diamond cubic elemental silicon (Fd-3m), In-B pair (In_Si–B_Si), charge -1, spin 1/2, about C3v symmetry, nucleus: Si with 4 Si at 2.36 Å, 6.33 Å from the atom with the most spin, mean of 3 alike by r2SCAN on HSE06 geometries (remark: the isotropic part lacks core polarization) → isotropic hyperfine constant a(²⁹Si) -3.61 MHz, ²⁹Si anisotropic HFCC A_aniso (A∥ = A_iso + 2A_aniso) -1.45 MHz
β-trisilicon tetranitride, O-P pair (O_i–P_Si), charge 0, spin 1/2, about Cs symmetry, nucleus: Si with 4 N at 1.72 to 1.73 Å, 1.72 Å from the atom with the most spin, mean of 2 alike by DFT-HSE06 (remark: the isotropic part lacks core polarization) → isotropic hyperfine constant a(²⁹Si) 32.2 MHz, ²⁹Si anisotropic HFCC A_aniso (A∥ = A_iso + 2A_aniso) 0.67 MHz
4H-carborundum (P63mc), Mg-on-Si substitution (Mg_Si), 4H polytype, charge 0, spin 1, on the quasi-cubic site of Si, about Cs symmetry, nucleus: Si with 4 C at 1.85 to 1.89 Å, 1.85 Å from the atom with the most spin, mean of 2 alike by r2SCAN on HSE06 geometries (remark: the isotropic part lacks core polarization) → isotropic hyperfine constant a(²⁹Si) 12.9 MHz, ²⁹Si anisotropic HFCC A_aniso (A∥ = A_iso + 2A_aniso) -0.39 MHz
low quartz (silicon dioxide), interstitial N atom (N_i), charge -2, spin 1/2, about C1 symmetry, nucleus: Si with 4 O at 1.58 to 1.63 Å, 4.13 Å from the atom with the most spin by r2SCAN on HSE06 geometries (remark: this charge is never the stable one; the isotropic part lacks core polarization) → isotropic hyperfine constant a(²⁹Si) 1.26 MHz, ²⁹Si anisotropic HFCC A_aniso (A∥ = A_iso + 2A_aniso) -0.14 MHz
zinc-blende SiGe (F-43m), C on Si's site next to a vacancy of Si, an ordered alloy, charge -1, spin 1/2, about Cs symmetry, nucleus: Si with 4 Ge at 2.39 to 2.45 Å, 2.42 Å from the atom with the most spin, mean of 2 alike by r2SCAN on HSE06 geometries (remark: the ground state is unsure; may be spin-contaminated; the isotropic part lacks core polarization) → isotropic hyperfine constant a(²⁹Si) -20.6 MHz, ²⁹Si anisotropic HFCC A_aniso (A∥ = A_iso + 2A_aniso) -3.77 MHz